DFT results

| crystal | system | method | remark | ⟨d(O–C)⟩ over 2 C neighbors of the defect O [Å] |
|---|---|---|---|---|
| cubic diamond (carbon) | substitutional magnesium next to substitutional oxygen, defect charge 0, near-Cs geometry, strictly C1 | PBEsol at r2SCAN's lattice | the ground state's spin is unsure | 1.426 |